At the r2SCAN meta-GGA level, a Ga atom (bonded to 4 O; 2.29 Å from the defect) at an O vacancy (charge +2; the missing O was bonded to 1 In, 2 Ga and 1 Zn; nearest metals Zn at 2.0 Å, In at 2.1 Å, Ga at 2.2 Å, Ga at 2.3 Å and In at 3.7 Å) in non-crystalline In–Ga–Zn oxide with [In]:[Ga]:[Zn] = 3:1:2 (remark: not checked against measurements; a learned potential made the glass; includes a lasting rearrangement of the glass; without the cell's charged background, about 0.2 eV higher per unit of positive charge; with the core hole its sign may differ) shows a ΔEB(Ga 1s, initial state) with respect to the pristine-film Ga average of 0.05 eV and a Ga 1s BE shift (initial state only, same atom, defective minus pristine) of 0.27 eV. According to GGA-PBEsol, the band of the scissor of NH2 bonded to Hf and Si (the higher in wavenumber of 2 such; one mode per cell) at the reacting site after the step N-H* + Hf(OMe)4 → N-Hf(OMe)3* + MeOH on β-Si3N4(0001) covered with NH2 (6.0 nm⁻²) and NH (6.0 nm⁻²) (1.5 nm² per periodic cell) (remark: not checked against measurements; the product may have lower forms) has an infrared intensity I⊥ (per cell, field perpendicular to the surface plane) of 19 km/mol.